Simulation summary

SC16 GaAs [Pa-3, #205], Pt-on-Ga substitution, substitution level 1/32 | optB88-vdW | theoretical gap between filled and empty levels: 0.000 eV
KLi2SbSe4 [I-42m, #121], Br-on-Se substitution, substitution level 1/16 | r2SCAN | net spin moment of the cell: 0.999 μB | largest spin moment on one atom: 0.186 μB
Co-Ni-Pt compound CoNiPt2 [P4/mmm, #123] | r2SCAN | magnetic moment: 0.97 μB per atom
Ta-Zn compound TaZn8 [I4/mmm, #139], (100) surface plane, 4.1 Å thick film | HSE06 | density of states within about 0.2 eV of the Fermi level: 0.459 states/eV per atom
zirconium aluminum arsenide Zr4AlAs [P4/mcc, #124], (101) surface plane, 8.4 Å thick film | HISS | density of states within about 0.2 eV of the Fermi level: 0.550 states/eV per atom
L12 TaIr3 [Pm-3m], Fe substituting for Ir, 1 in 24 | MS-PBEl (remark: doubtful: it includes the strain energy of another functional's geometry) | substitution energy: 0.90 eV
(100)-oriented Zn3SSeTe surface [Imm2, #44], 4.0 Å thick film | rVV10 | electron affinity: 3.52 eV
barium vanadium oxide Ba2V5O9 [P4/mmm, #123], P-on-O substitution (site 4 of 4), substitution level 1/18 | HSE06 | density of states within about 0.4 eV of the Fermi level: 0.157 states/eV per atom
(11-20)-oriented HfZrCN surface [P3m1, #156], 6.4 Å thick film | HSEsol (remark: doubtful: it includes the strain energy of another functional's geometry) | surface energy: 3.09 J/m²
scandium cobalt nickel germanide ScCoNiGe2 [I-4m2, #119], neutral Sc-on-Ge antisite defect, 25 atoms per supercell | HSE03 | density of states within about 0.4 eV of the Fermi level: 0.363 states/eV per atom | spin polarisation near the Fermi level: 4.83 % | net spin moment of the cell: 7.458 μB | largest spin moment on one atom: 1.652 μB
ordered ZnS0.5Se0.5 [Pmm2, #25], neutral Li interstitial, 24-atom supercell, elemental reference states | PBEsol+D3(BJ) (remark: doubtful: it includes the strain energy of another functional's geometry) | formation energy: 0.73 eV
lanthanum platinum aluminum silicide La2PtAl6Si4 [R-3m, #166], (10-11) surface plane, 7.2 Å thick film | PBEsol | density of states within about 0.2 eV of the Fermi level: 0.349 states/eV per atom
MgYNiCu [F-43m], neutral Mg-on-Cu antisite, 32-atom cell | sX-LDA | density of states within about 0.4 eV of the Fermi level: 0.571 states/eV per atom
6H-BaRuO3 [P6_3/mmc, #194], Ti-on-Ru substitution (site 2 of 2), substitution level 1/6 | MACE-MPA-0 (machine-learned potential) | substitution energy: -6.72 eV
zinc-blende BeSe [F-43m, #216], I-on-Se substitution, substitution level 1/27 | PBEsol (remark: doubtful) | substitution energy: 2.58 eV
yttrium iridium boride YIr4B4 [P4_2/n, #86], S-on-B substitution, substitution level 1/16 | LDA | density of states within about 0.4 eV of the Fermi level: 0.327 states/eV per atom
(11-20)-oriented ordered GeS0.2Se0.6Te0.2 surface [R3m, #160], 4.0 Å thick film | HSE06 | mean distance to the nearest neighbour: 2.531 Å | distance between the film's outermost nuclei: 2.120 Å | shortest distance between two atoms: 2.361 Å
Ta2Mn3Ge [P63/mmc], neutral Ta vacancy, 36-atom cell, from the pure elements | HSE06 (remark: doubtful: it includes the strain energy of another functional's geometry) | formation energy: 3.34 eV
barium gold germanide Ba3Au2Ge4 [C2/m, #12] | LDA | density of states within about 0.4 eV of the Fermi level: 0.502 states/eV per atom
barium rhodium antimonide BaRh2Sb [R-3m, #166], (10-10) surface plane, 5.2 Å thick film | r2SCAN | mean distance to the nearest neighbour: 2.625 Å | distance between the film's outermost nuclei: 3.922 Å | shortest distance between two atoms: 2.476 Å
potassium thallium selenide KTlSe2 [I4/mcm, #140] | HSE06 | theoretical smallest direct gap: 2.016 eV
La6GeTe3S2 [C2/m, #12], I-on-Te substitution (site 2 of 2), substitution level 1/9 | LDA (remark: doubtful: it includes the strain energy of another functional's geometry) | substitution energy: 0.16 eV
Ti8Al4C3N [P2/m, #10] | LDA | density of states within about 0.4 eV of the Fermi level: 0.408 states/eV per atom
RhAsTe [P213], (001) surface, 6.2 Å film | PBEsol | ionization energy: 4.86 eV
TeOSe [P2_1/m, #11], neutral O monovacancy, 24 atoms per supercell | LDA | theoretical widest gap near the Fermi level: 0.743 eV | theoretical gap between filled and empty levels: 0.743 eV
γ-Mg2GeO4, Cu-on-Ge substitution, Cu doping level: 12.5% | LDA | net spin moment of the cell: 3 μB | largest spin moment on one atom: 0.980 μB
Ba2BiI [R-3m], (10-10) surface, 13.1 Å film | PBEsol | surface energy: 0.62 J/m²
Au-Cu-Zn compound Au5Cu6Zn [Immm, #71], Ga-on-Au substitution (site 2 of 3), substitution level 1/15 | HSE06 (remark: doubtful: it includes the strain energy of another functional's geometry) | substitution energy: -0.27 eV
Sr6ZnBi2 [P31m], neutral Sr vacancy (4-fold site), 27-atom cell, from the pure elements | PET-OMat-S (machine-learned potential) | formation energy: 0.83 eV
Mg-Pt-Pd-Ga compound Mg3Pt2PdGa3 [P-62m, #189] | r2SCAN+D3(BJ)-ATM (remark: doubtful: it includes the strain energy of another functional's geometry) | formation energy: -0.69 eV per atom
barium strontium rhodium oxide BaSr2RhO5 [Immm, #71], (100) surface plane, 7.6 Å thick film | HSEsol (remark: doubtful: this k-mesh is coarse for a metal) | ionization energy: 3.87 eV
Y4Bi2AsTe [P2/m, #10] | optB88-vdW | theoretical band gap: 0.00 eV